{"compound": "Ba2Zn3In4Ga", "space_group": "C222", "system": "Sn substituting for In (site 2 of 3), 1 in 12", "method": "r2SCAN meta-GGA", "density of states within about 0.4 eV of the Fermi energy [states/eV per atom]": 0.362}
{"compound": "Fe5Al4Si (iron aluminum silicide)", "space_group": "P4/mmm, No. 123", "system": "neutral antisite iron on the aluminum sublattice (Fe_{Al}) (14-fold site), 40-atom cell", "method": "r2SCAN meta-GGA", "density of states within about 0.4 eV of the Fermi energy [states/eV per atom]": 0.763, "electron spin polarization in an energy window around EF [%]": -37.98, "total magnetization of the cell [μB]": 14.86, "highest spin moment of any atom [μB]": 2.662}
{"compound": "SrGaSi (strontium gallium silicide)", "space_group": "I4_1md, No. 109", "method": "GGA-PBEsol", "density of states within about 0.4 eV of the Fermi energy [states/eV per atom]": 0.429}
{"compound": "La-Pt-Zn compound LaPt2Zn2", "space_group": "P2/m, No. 10", "system": "magnesium atom occupying a zinc lattice site (Mg_{Zn}), 1 in 12", "method": "r²SCAN+SOC", "density of states within about 0.4 eV of the Fermi energy [states/eV per atom]": 0.461}
{"compound": "MgZr4N5 (magnesium zirconium nitride)", "space_group": "I4/m, No. 87", "system": "neutral nitrogen vacancy defect (v_{N}) (next to 2 Mg and 4 Zr), 30-atom cell", "method": "GGA-PBEsol", "density of states within about 0.4 eV of the Fermi energy [states/eV per atom]": 0.242}
{"compound": "La3In5", "space_group": "Cmcm", "system": "Ga substituting for In (site 2 of 3), 10% Ga", "method": "HISS", "density of states within about 0.4 eV of the Fermi energy [states/eV per atom]": 0.554}
{"compound": "Ti-Ru-Ga compound Ti2Ru3Ga", "space_group": "P-3m1, No. 164", "method": "rev-vdW-DF2", "density of states within about 0.4 eV of the Fermi energy [states/eV per atom]": 0.563}
{"compound": "TaIrSi (tantalum iridium silicide)", "space_group": "Pnma, No. 62", "system": "neutral antisite iridium on the silicon sublattice (Ir_{Si}), 24-atom cell", "method": "r2SCAN meta-GGA", "density of states within about 0.4 eV of the Fermi energy [states/eV per atom]": 0.361}
{"compound": "Sr2PdCu4Sb3 (strontium palladium copper antimonide)", "space_group": "C222, No. 21", "method": "r²SCAN+SOC", "density of states within about 0.4 eV of the Fermi energy [states/eV per atom]": 0.273}
{"compound": "YMn2Ge2", "space_group": "I4/mmm", "system": "neutral Ge vacancy, 25-atom cell", "method": "GGA-PBEsol", "density of states within about 0.4 eV of the Fermi energy [states/eV per atom]": 0.713, "electron spin polarization in an energy window around EF [%]": -18.17, "total magnetization of the cell [μB]": 21.55, "highest spin moment of any atom [μB]": 2.461}
{"compound": "ordered Sn0.5Ge0.25Si0.25", "space_group": "P6_3mc, No. 186", "system": "indium atom occupying a tin lattice site (In_{Sn}) (next to 1 Ge and 3 Sn), 1 in 16", "method": "r2SCAN meta-GGA", "remark": "doubtful", "density of states within about 0.4 eV of the Fermi energy [states/eV per atom]": 0.170}
{"compound": "Y2Ge3 (yttrium germanide)", "space_group": "Immm, No. 71", "system": "neutral yttrium vacancy defect (v_{Y}), 25-atom cell", "method": "DFT-LDA", "density of states within about 0.4 eV of the Fermi energy [states/eV per atom]": 0.435}
{"compound": "CaYSc2Se4", "space_group": "P2/m", "system": "neutral Se vacancy (next to 1 Ca, 3 Sc and 2 Y), 32-atom cell", "method": "r2SCAN meta-GGA", "density of states within about 0.4 eV of the Fermi energy [states/eV per atom]": 0.519}
{"compound": "9R-barium ruthenate", "space_group": "R-3m, No. 166", "system": "hydrogen atom occupying an oxygen lattice site (H_{O}) (site 1 of 2), 1 in 18", "method": "HSE06 hybrid DFT", "density of states within about 0.4 eV of the Fermi energy [states/eV per atom]": 0.282}
{"compound": "Hf2Ti3Al2C3 (hafnium titanium aluminum carbide)", "space_group": "R3m, No. 160", "system": "neutral hafnium vacancy defect (v_{Hf}) (6-fold site), 40-atom cell", "method": "v2-sregTM", "density of states within about 0.4 eV of the Fermi energy [states/eV per atom]": 0.397}
{"compound": "Sc8As3PSe4", "space_group": "R-3m, No. 166", "system": "sulfur atom occupying a selenium lattice site (S_{Se}) (site 1 of 2), 1 in 8", "method": "r²SCAN+SOC", "density of states within about 0.4 eV of the Fermi energy [states/eV per atom]": 0.407}
{"compound": "ordered W0.75Mo0.25Mn2", "space_group": "P3m1, No. 156", "system": "neutral antisite tungsten on the manganese sublattice (W_{Mn}) (site 1 of 4), 36-atom cell", "method": "GGA-PBEsol", "density of states within about 0.4 eV of the Fermi energy [states/eV per atom]": 1.244}
{"compound": "PdAu9Ag2", "space_group": "P4/mmm", "system": "neutral Pd-on-Ag antisite, 24-atom cell", "method": "DFT-LDA", "density of states within about 0.4 eV of the Fermi energy [states/eV per atom]": 0.310}
{"compound": "Nb4B2SnS", "space_group": "P-6m2", "system": "neutral B-on-S antisite, 32-atom cell", "method": "r2SCAN meta-GGA", "remark": "doubtful: the average over energy may be far from the value at the Fermi level itself, and can even change the other way", "density of states within about 0.4 eV of the Fermi energy [states/eV per atom]": 0.386}
{"compound": "Y-Sc-Rh-Pt compound YScRhPt", "space_group": "P4mm, No. 99", "system": "neutral antisite platinum on the rhodium sublattice (Pt_{Rh}), 32-atom cell", "method": "GGA-PBEsol", "density of states within about 0.4 eV of the Fermi energy [states/eV per atom]": 0.578}
{"compound": "La-Ir-Al compound LaIrAl6", "space_group": "P4/mmm, No. 123", "system": "zinc atom occupying an aluminum lattice site (Zn_{Al}) (9-fold site), 1 in 24", "method": "TM", "density of states within about 0.4 eV of the Fermi energy [states/eV per atom]": 0.337}
{"compound": "antiperovskite Co3SnC", "method": "GGA-PBEsol", "density of states within about 0.4 eV of the Fermi energy [states/eV per atom]": 0.835, "electron spin polarization in an energy window around EF [%]": -8.50, "highest spin moment of any atom [μB]": 0.491}
{"compound": "Zr3Pt4Si4 (zirconium platinum silicide)", "space_group": "Immm, No. 71", "system": "neutral antisite silicon on the zirconium sublattice (Si_{Zr}) (13-fold site), 33-atom cell", "method": "r2SCAN meta-GGA", "density of states within about 0.4 eV of the Fermi energy [states/eV per atom]": 0.339}
{"compound": "TiRu3O8 (titanium ruthenium oxide)", "space_group": "P2/m, No. 10", "system": "neutral titanium vacancy defect (v_{Ti}), 48-atom cell", "method": "r2SCAN meta-GGA", "density of states within about 0.4 eV of the Fermi energy [states/eV per atom]": 0.559}